Compound  Case  Method  Remark  ΔE_elec(singlet − triplet) [eV]
gaseous MoCl5(py)⁻  triplet, anion of: pentachloro(pyridine)molybdenum  ωB97M-V//ωB97X-D3(BJ)  the singlet is spin-contaminated, so the true gap is probably about twice this  0.36